Computed values

Sc2CrMnCSi2 (Cm, #8) by DFT (r2SCAN) (remark: doubtful) -> net magnetic moment 0.04 μB/atom